Calculated properties

β-Ga2O3, Ti_Ga-C_O pair; HSE06 (remark: shallow levels aren't counted); q_min (most negative stable charge) -1 e